Computed values

4H-ZnS
functional: r2SCAN+rVV10
calculated density: 4.18 g/cm3
decomposition energy (negative if stable): -569 meV per atom
crystal binding energy relative to isolated atoms: 3.35 eV atom⁻¹
observed: ZnS (phase not stated): density = 4.079 g/cm³ (300 K), cohesive energy = 3.16 eV per atom

MnP-type IrSi [Pnma]
functional: r2SCAN
calculated density: 12.95 g/cm3
decomposition energy (negative if stable): -28 meV per atom
crystal binding energy relative to isolated atoms: 6.63 eV atom⁻¹
density of states at the Fermi energy: 0.35 per eV per atom
observed: density = 13.1 g/cm³

GeSb4Se4 [P-3m1]
functional: r2SCAN+rVV10
calculated density: 5.94 g/cm3
decomposition energy (negative if stable): 36 meV per atom
crystal binding energy relative to isolated atoms: 3.07 eV atom⁻¹
density of states at the Fermi energy: 0.01 per eV per atom

tetragonal Ni$_{2}$Se [P4/nmm, no. 129]
functional: r2SCAN
calculated density: 8.40 g/cm3
decomposition energy (negative if stable): 236 meV per atom
crystal binding energy relative to isolated atoms: 3.95 eV atom⁻¹
density of states at the Fermi energy: 0.85 per eV per atom

clinoenstatite (MgSiO$_{3}$)
functional: r2SCAN
calculated density: 3.21 g/cm3
decomposition energy (negative if stable): -7 meV per atom
crystal binding energy relative to isolated atoms: 6.05 eV atom⁻¹
observed: density = 3.192 g/cm³ (monoclinic pyroxene (clinoenstatite))

tetragonal CsAu$_{2}$In$_{2}$ [I4/mmm, no. 139]
functional: r2SCAN
calculated density: 8.86 g/cm3
decomposition energy (negative if stable): 87 meV per atom
crystal binding energy relative to isolated atoms: 2.74 eV atom⁻¹
density of states at the Fermi energy: 0.53 per eV per atom

tetragonal ZrMo$_{7}$ [P4/mmm, no. 123]
functional: PBEsol
calculated density: 9.99 g/cm3
decomposition energy (negative if stable): 29 meV per atom
density of states at the Fermi energy: 0.56 per eV per atom

tetragonal HfTaPd$_{6}$ [P4/mmm, no. 123]
functional: PBEsol
calculated density: 13.58 g/cm3
decomposition energy (negative if stable): 33 meV per atom
density of states at the Fermi energy: 0.35 per eV per atom